Simulation summary

hybrid DFT (HSE06) predicts that tetragonal ZnSi6P2 in I4_1/amd, no. 141 has a theoretical Eg^dir of 0.71 eV.
DFT (r2SCAN) gives Ba6Hf5TiO18 in C2/m a mean atomic volume of 14.3 Å^3/atom.
hybrid DFT (HSE06) predicts that orthorhombic Pb2FeOsO6 in Imma, no. 74 has a ρ of 9.20 g/cc and an E_compound − E_competing phases of 119 meV per atom.
r2SCAN0 gives orthorhombic Tm10Zr4O23 in Amm2, no. 38 (remark: 4f levels left out) a theoretical Eg^dir of 6.44 eV.
DFT (r2SCAN) gives Ta2FeNi4 in C2/m a mean atomic volume of 12.5 Å^3/atom.
DFT (r2SCAN) predicts that orthorhombic LaCu2O4 in Cmmm, no. 65 (remark: the magnetic order is undecided) has a total magnetic moment per atom of 0.00 μB per atom.
DFT (r2SCAN) predicts that the (11-23) rhombohedral Y2MoRu3 surface in R-3m, no. 166 has a workfunction of 3.60 eV.
DFT (r2SCAN) predicts that RbB18N18(N3) in Pm has a mean atomic volume of 10.9 Å^3/atom.
DFT (r2SCAN) gives monoclinic KNa5AlAs3 in P2_1/c, no. 14 an enthalpy of formation of -0.59 eV per atom.
r2SCANh gives orthorhombic Rb4Hf4Ge3O16 in Pba2, no. 32 a mean atomic volume of 20.3 Å^3/atom.
Measurements on CoS2 (Pa-3) find a band gap of 0 eV (a metal, no gap). r2SCAN+DMFT at 600 K with no U on the anions and a fixed double counting gives pyrite CoS2 (double counting: fixed, bands: r2scan, kelvin: 600, wavelength: 5000) a theoretical paramagnetic-state gap in the dynamical mean-field theory calculation of optical properties of 0.0 eV, a reflectivity at 5000 nm (DMFT) of 83 %, an optical absorption coefficient α at λ = 5000 nm (DMFT) of 24.3 per μm, a ratio of DMFT to DFT optical spectral weight up to 0.5 eV of 65 %, a solar-weighted absorptance of a smooth, flat surface from dynamical mean-field theory of 59 % and a visible light transmittance of a 10 nm metal film (DMFT) of 33 %.
DFT (r2SCAN) gives the (105) tetragonal LaYO2Te surface in I4mm, no. 107 a surface energy γ of 0.80 J m-2.
hybrid DFT (HSE06) predicts that NaAlSi7P2 in R3m has a mean atomic volume of 20.6 Å^3/atom.
DFT (r2SCAN) predicts that tetragonal HfAl3 in P4/mmm, no. 123 has a mean atomic volume of 16.9 Å^3/atom.
DFT (r2SCAN) predicts that KMgAsO4 in P63 (remark: without LO-TO splitting) has a highest-frequency Γ mode without LO–TO splitting of 927 1/cm.
r2SCAN+U predicts that tetragonal LiPdCrO4 in P4_122, no. 91 has a G-modulus of 63 GPa and a Young's modulus of elasticity of 164 GPa.